{"compound": "silicon", "system": "complex formed by a substitutional gold atom and a substitutional sulfur atom, spin state with total moment 2 μB for defect charge +1 and 1 μB for defect charge 0", "method": "r2SCAN meta-GGA", "remark": "the spin is unsure; the carrier changes its orbital on the way; from an extrapolated curve; such barriers missed their lab check, and real ones can be far lower", "height of the crossing point above the initial-state minimum in the configuration coordinate diagram, hole capture at q = 0 [eV]": 0.06}
{"compound": "amorphous mixed oxide of indium, gallium and zinc in the atomic proportions 3:1:1", "system": "O atom (bonded to 2 In and 1 Ga at 1.87 to 2.03 Å), pristine, quenched model 7", "method": "r²SCAN with semicore states", "remark": "such values missed their lab check; a learned potential made the glass", "NQCC C_Q for ¹⁷O [MHz]": 5.36}
{"compound": "CuAu-I ordered In0.5Ga0.5As", "space_group": "P-4m2", "system": "complex formed by a tin-on-indium substitution and a gallium vacancy, atomically ordered alloy, global-minimum geometry for each charge state q", "method": "HSEsol", "remark": "not checked against measurements", "lowest eigenvalue of the elastic dipole tensor in charge state -2, with the Fermi level at the VBM (positive for lattice expansion) [eV]": -8.4, "middle eigenvalue of the elastic dipole tensor, charge state -2, EF at the valence band maximum (positive for lattice expansion) [eV]": -8.1, "elastic dipole tensor, max. principal value (q = -2, EF at VBM, > 0 for expansion) [eV]": -5.4}
{"compound": "ZnO in the flat-layer P6_3/mmc-type hexagonal structure (planarity imposed), 25% of cation sites occupied by Cd", "system": "εxx = εyy = -3% referred to the wurtzite phase's (0001) plane, one SQS realization, Zn36Cd12O48", "method": "HSE06 on r²SCAN+rVV10 geometries", "remark": "this method missed its lab check", "theoretical Eg (counting any defect levels) [eV]": 1.97}
{"compound": "beta-gallium oxide", "system": "technetium-on-gallium substitution, charge +1, spin 3/2, on the Ga site with 6 O at a mean 2.00 Å, about Cs symmetry, nucleus: O with 2 Ga at 1.86 to 1.99 Å and 1 Tc at 1.97 Å, 1.97 Å from the atom with the most spin, mean of 2 alike", "method": "HSE06 hybrid DFT", "integrated p spin density inside the atomic PAW sphere [electrons]": 0.056}
{"compound": "hexagonal vanadium nitride", "space_group": "P-6m2", "system": "palladium-on-nitrogen substitution", "method": "RPBE on r²SCAN geometries", "remark": "not checked against measurements", "Pd impurity formation energy, referenced to bulk Pd and N2 [eV]": 8.83}
{"compound": "β-silicon nitride", "system": "complex formed by a hafnium-on-silicon substitution and a nitrogen vacancy, q = 0, S = 1/2, 3-fold coordinated N site with a mean Si–N distance of 1.73 Å, approximate Cs symmetry", "method": "r²SCAN on HSE06 geometries", "N↑ − N↓ summed over all Hf atoms [electrons]": 0.27, "N↑ − N↓ summed over all N atoms [electrons]": 0.29, "N↑ − N↓ summed over all Si atoms [electrons]": 0.45}
{"compound": "thermal ALD of Co on Co(0001) using Co(CO)3(NO) and CH3CH2OH", "system": "doses: 10 Pa for 2 s then 100 Pa for 10 s, with 5 s purges", "method": "a mean-field microkinetic model on optB88-vdW//rev-vdW-DF2 (worse than guessing on published processes)", "remark": "this model missed its lab check; the model has no sink for the precursor's carbon, so any that stays limits growth; unlimited, CVD-like growth from an endless supply of gas, with solid CoN (which is unstable to its elements at 300 °C, and so stands for an impure film) favoured", "net Co gain per ALD cycle at a substrate temperature of 200 °C [atoms/nm²]": 0.30}
{"compound": "bare AlN(10-10)", "system": "O atom (bonded to C, and to Al of the surface; O-C 1.21 Å, O-surface Al 1.87 Å; one of 2 alike) of intact adsorbed W(CO)6, coverage 1.08 per nm²", "method": "HSE06 ΔSCF on r²SCAN+rVV10 geometries", "remark": "its lab check passed, but had no case like this; at best metastable, as a reacted form is lower; a bond of the surface opens", "EB(O 1s) (adsorbate-free surface E_vac = 0, calibrated to one experimental line) [eV]": 537.97}
{"compound": "otherwise H-covered 3C-SiC(001)-2×1", "system": "reaction SiHCl3(g) → SiHCl2* + Cl* (dissociative adsorption) at the two atoms of one dimer (bare Si and bare Si), 1.52 nm² cell", "method": "HSE06-D3(BJ)//r²SCAN+rVV10", "remark": "r2SCAN+rVV10 missed its lab check on barriers", "energy barrier measured from the adsorbed state [eV]": -0.01, "transition state energy with respect to the isolated reactants [eV]": -0.77, "reverse barrier [eV]": 2.61, "ΔE‡_overall, largest rise from any state to a subsequent one [eV]": 0.00}
{"compound": "W((CH3)3CN)2(N(CH3)2)2/purge/SiH4/purge sequence for thermal ALD of W on W(110)", "system": "doses: 10 Pa for 2 s then 100 Pa for 10 s, with 5 s purges", "method": "a mean-field microkinetic model on optB88-vdW//rev-vdW-DF2 (worse than guessing on published processes)", "remark": "this model missed its lab check; the model has no sink for the precursor's carbon, so any that stays limits growth; no growth of W, with solid SiC favoured; that may be false, as this functional puts deposition too far uphill", "net W gain per ALD cycle at a substrate temperature of 200 °C [atoms/nm²]": 0.00}
{"compound": "fluorinated ZnO(10-10) surface of wurtzite, 11.9 F per nm²", "system": "O atom (bonded to C, and to 2 Zn of the surface) of intact adsorbed acetic acid, surface coverage 0.75 nm⁻²", "method": "HSE06 ΔSCF on r²SCAN+rVV10 geometries", "remark": "not checked against measurements; the surface is metastable, as it has a lower form", "O 1s BE shift (reference: O attached to C in AcOH vapor) [eV]": 0.66}
{"compound": "reaction HfCp2* → Hf(Cp)* + (Cp)* on Si-terminated HfSi(210) (axes b < c < a)", "method": "r²SCAN+rVV10//rev-vdW-DF2", "remark": "this method puts whole depositions too far uphill", "ΔE of reaction with adsorbates at infinite separation [eV]": -0.16}
{"compound": "bixbyite In2O3", "space_group": "Ia-3", "system": "Au on In's site, charge +1, spin 1/2, on the In site with 6 O at a mean 2.18 Å, about Ci symmetry, nucleus: In with 6 O at 2.11 to 2.23 Å, 3.84 Å from the atom with the most spin, mean of 2 alike", "method": "PBEsol on HSE06 geometries", "remark": "this charge is never the stable one; the isotropic part lacks core polarization", "isotropic hyperfine coupling constant a_iso for ¹¹⁵In [MHz]": -4.01, "axial component of the ¹¹⁵In hyperfine tensor, (A∥ − a_iso)/2 [MHz]": 0.70}
{"compound": "Hf diffusing along the Cu(111)/TiN(111) CSL interface (Ti termination)", "system": "domain-matched at 4:3 surface unit cells, 30° twist, TiN carrying strains of -2.4% and -2.4%", "method": "DFT (PBEsol)", "remark": "the same calculation in r2SCAN missed its lab check; an idealized interface", "solute segregation energy from the preferred site in bulk copper (negative for binding) [eV]": -0.04}
{"compound": "amorphous Ga-Zn mixed oxide with a molar Ga-to-Zn ratio of 1:1", "system": "O atom (of a hydroxyl; neighbours Ga at 1.88 Å (which has 4 O), Zn at 1.94 Å (4 O); H at 0.981 Å; 0.98 Å from the defect) at interstitial H (charge +1; as a hydroxyl; nearest metals Zn at 2.3 Å, Zn at 2.3 Å, Ga at 2.4 Å, Zn at 2.5 Å and Ga at 3.0 Å)", "method": "LAK ΔSCF on r²SCAN geometries", "remark": "a learned potential made the glass; without the cell's charged background, about 0.2 eV higher per unit of positive charge", "EB(O 1s) − ⟨EB(O 1s, defect-free film)⟩ [eV]": 1.77}